Calculations on an O atom (bonded to 2 In and 1 Ga; to 3 In and 1 Ga without the defect; 3.82 Å from the defect) at interstitial H (charge -1; as a hydroxyl; nearest metals Ga at 2.2 Å, Ga at 2.5 Å, Ga at 2.7 Å, Zn at 2.8 Å and In at 3.0 Å) in amorphous InGaZnO4 with r2SCAN meta-GGA (remark: not checked against measurements; a learned potential made the glass; metals trap two of the electrons, and in HSE06 such forms are almost never as stable as charge +1; includes a lasting rearrangement of the glass; without the cell's charged background, about 0.2 eV higher per unit of positive charge; with the core hole its sign may differ) yield an initial-state O 1s binding-energy shift (relative to its element's mean in the defect-free film) of -0.28 eV and an initial-state O 1s binding-energy shift (relative to the same atom without the defect) of -0.57 eV.

Calculations on an O atom (bonded to 4 In; 2.95 Å from the defect) at interstitial H (charge +1; as a hydroxyl; nearest metals In at 2.5 Å, In at 2.6 Å, In at 2.6 Å, In at 2.9 Å and In at 3.1 Å) in amorphous indium gallium zinc oxide with an atomic ratio of In:Ga:Zn = 10:1:1 with r2SCAN meta-GGA (remark: not checked against measurements; a learned potential made the glass; without the cell's charged background, about 0.2 eV higher per unit of positive charge; with the core hole its sign may differ) yield an initial-state O 1s binding-energy shift (relative to its element's mean in the defect-free film) of 0.33 eV and an initial-state O 1s binding-energy shift (relative to the same atom without the defect) of 0.19 eV.

With r2SCAN meta-GGA, we obtain for an O atom (bonded to 2 Ga and 1 Zn; 2.52 Å from the defect) at interstitial H (charge -1; as a hydroxyl; nearest metals Ga at 2.3 Å, Zn at 2.3 Å, In at 2.6 Å, Ga at 2.8 Å and Ga at 3.0 Å) in amorphous indium gallium zinc oxide with an atomic ratio of In:Ga:Zn = 1:2:1 (remark: not checked against measurements; a learned potential made the glass; it may ionize in a larger cell; metals trap two of the electrons, and in HSE06 such forms are almost never as stable as charge +1; without the cell's charged background, about 0.2 eV higher per unit of positive charge; with the core hole its sign may differ) an initial-state O 1s binding-energy shift (relative to its element's mean in the defect-free film) of -0.06 eV and an initial-state O 1s binding-energy shift (relative to the same atom without the defect) of 0.08 eV.

With r2SCAN meta-GGA, we obtain for an O atom (bonded to 1 In, 1 Ga and 1 Zn; 3.32 Å from the defect) at an O vacancy (charge +2; the missing O was bonded to 2 Ga and 1 Zn; nearest metals Ga at 2.1 Å, Zn at 2.4 Å, Zn at 3.1 Å, Ga at 3.2 Å and Zn at 3.5 Å) in amorphous indium gallium zinc oxide with an atomic ratio of In:Ga:Zn = 1:1:2 (remark: not checked against measurements; a learned potential made the glass; without the cell's charged background, about 0.2 eV higher per unit of positive charge; with the core hole its sign may differ) an initial-state O 1s binding-energy shift (relative to its element's mean in the defect-free film) of -0.07 eV and an initial-state O 1s binding-energy shift (relative to the same atom without the defect) of 0.13 eV.

Calculations on an O atom (bonded to 1 In, 1 Ga and 1 Zn; 2.82 Å from the defect) at an O vacancy holding one H (charge -1; as H on metal; the missing O was bonded to 1 In, 1 Ga and 1 Zn; nearest metals Ga at 2.1 Å, Zn at 2.3 Å, Zn at 3.1 Å, In at 3.4 Å and Zn at 3.5 Å) in amorphous indium gallium zinc oxide with an atomic ratio of In:Ga:Zn = 1:3:6 with r2SCAN meta-GGA (remark: not checked against measurements; a learned potential made the glass; it may ionize in a larger cell; metals trap two of the electrons, and in HSE06 such forms are almost never as stable as charge +1; without the cell's charged background, about 0.2 eV higher per unit of positive charge; with the core hole its sign may differ) yield an initial-state O 1s binding-energy shift (relative to its element's mean in the defect-free film) of -0.67 eV and an initial-state O 1s binding-energy shift (relative to the same atom without the defect) of -0.15 eV.

Calculations on an O atom (bonded to 3 In and 1 Zn; 3.57 Å from the defect) at interstitial H (charge -1; as H on metal; nearest metals In at 1.8 Å, Ga at 2.2 Å, Zn at 2.3 Å, In at 3.1 Å and In at 3.3 Å) in amorphous indium gallium zinc oxide with an atomic ratio of In:Ga:Zn = 3:1:2 with r2SCAN meta-GGA (remark: not checked against measurements; a learned potential made the glass; usually not the lowest form at this charge; without the cell's charged background, about 0.2 eV higher per unit of positive charge; with the core hole its sign may differ) yield an initial-state O 1s binding-energy shift (relative to its element's mean in the defect-free film) of 0.10 eV and an initial-state O 1s binding-energy shift (relative to the same atom without the defect) of -0.02 eV.

Calculations on an O atom (bonded to 4 In; 3.28 Å from the defect) at an O vacancy holding two H (charge 0; as two H on metals; the missing O was bonded to 4 In; nearest metals In at 2.1 Å, In at 2.4 Å, In at 2.7 Å, In at 2.8 Å and In at 3.5 Å) in amorphous In2O3 with r2SCAN meta-GGA (remark: not checked against measurements; a learned potential made the glass; includes a lasting rearrangement of the glass; with the core hole its sign may differ) yield an initial-state O 1s binding-energy shift (relative to its element's mean in the defect-free film) of 0.29 eV and an initial-state O 1s binding-energy shift (relative to the same atom without the defect) of 0.19 eV.

With r2SCAN meta-GGA, we obtain for an O atom (bonded to 1 Ga and 2 Zn; 3.16 Å from the defect) at an O vacancy holding one H (charge +1; as H on metal; the missing O was bonded to 3 Ga; nearest metals Ga at 1.8 Å, Ga at 2.0 Å, Ga at 2.3 Å, Zn at 3.2 Å and Ga at 3.3 Å) in amorphous ternary oxide containing gallium and zinc in a mole ratio of 2 to 1 (remark: not checked against measurements; a learned potential made the glass; without the cell's charged background, about 0.2 eV higher per unit of positive charge; with the core hole its sign may differ) an initial-state O 1s binding-energy shift (relative to its element's mean in the defect-free film) of -0.58 eV and an initial-state O 1s binding-energy shift (relative to the same atom without the defect) of 0.03 eV.

Calculations on an O atom (bonded to 2 Ga and 1 Zn; 3.35 Å from the defect) at an O vacancy holding two H (charge +2; as one H on metal and a hydroxyl; the missing O was bonded to 1 Ga and 3 Zn; nearest metals Ga at 1.7 Å, Zn at 2.1 Å, Zn at 2.2 Å, Zn at 2.7 Å and Ga at 3.0 Å) in amorphous indium gallium zinc oxide with an atomic ratio of In:Ga:Zn = 1:3:2 with r2SCAN meta-GGA (remark: not checked against measurements; a learned potential made the glass; includes a lasting rearrangement of the glass; without the cell's charged background, about 0.2 eV higher per unit of positive charge; with the core hole its sign may differ) yield an initial-state O 1s binding-energy shift (relative to its element's mean in the defect-free film) of -0.27 eV and an initial-state O 1s binding-energy shift (relative to the same atom without the defect) of -0.06 eV.

Calculations on an O atom (bonded to 2 In and 1 Ga; 3.97 Å from the defect) at interstitial H (charge +1; as a hydroxyl; nearest metals Ga at 2.4 Å, In at 2.5 Å, Zn at 2.8 Å, Ga at 2.9 Å and In at 3.4 Å) in amorphous indium gallium zinc oxide with an atomic ratio of In:Ga:Zn = 2:2:1 with r2SCAN meta-GGA (remark: not checked against measurements; a learned potential made the glass; without the cell's charged background, about 0.2 eV higher per unit of positive charge; with the core hole its sign may differ) yield an initial-state O 1s binding-energy shift (relative to its element's mean in the defect-free film) of 0.25 eV and an initial-state O 1s binding-energy shift (relative to the same atom without the defect) of -0.01 eV.

With r2SCAN meta-GGA, we obtain for an O atom (bonded to 2 In, 1 Ga and 1 Zn; 3.71 Å from the defect) at an O vacancy (charge 0; the missing O was bonded to 3 In and 1 Ga; nearest metals Ga at 1.4 Å, In at 1.8 Å, In at 2.3 Å, In at 2.9 Å and Ga at 3.7 Å) in amorphous indium gallium zinc oxide with an atomic ratio of In:Ga:Zn = 3:2:1 (remark: not checked against measurements; a learned potential made the glass; the structure isn't a minimum in HSE06; with the core hole its sign may differ) an initial-state O 1s binding-energy shift (relative to its element's mean in the defect-free film) of 0.26 eV and an initial-state O 1s binding-energy shift (relative to the same atom without the defect) of -0.12 eV.

With r2SCAN meta-GGA, we obtain for an O atom (bonded to 2 Ga and 2 Zn; 2.77 Å from the defect) at an O vacancy holding one H (charge +1; as H on metal; the missing O was bonded to 2 In and 2 Zn; nearest metals In at 2.0 Å, Zn at 2.2 Å, In at 2.3 Å, Zn at 2.6 Å and In at 3.4 Å) in amorphous indium gallium zinc oxide with an atomic ratio of In:Ga:Zn = 4:2:3 (remark: not checked against measurements; a learned potential made the glass; without the cell's charged background, about 0.2 eV higher per unit of positive charge; with the core hole its sign may differ) an initial-state O 1s binding-energy shift (relative to its element's mean in the defect-free film) of 0.46 eV and an initial-state O 1s binding-energy shift (relative to the same atom without the defect) of 0.27 eV.